{"compound": "CsRb₃Cr₂O₈", "space_group": "P3̄m1", "method": "r²SCAN", "effective mass of electrons [m0]": 6.60}